Simulation summary

Zr3C2N (space group P-3m1), (10-10) surface, 8.5 Å film | HSE06 hybrid DFT (remark: doubtful: it includes the strain energy of another functional's geometry) | surface energy per unit area: 3.93 J/m2